Crystal & Theory & Formation energy [eV/atom] \\
\hline
ilmenite-type CdSnO$_{3}$ & PBEsol & -1.5 \\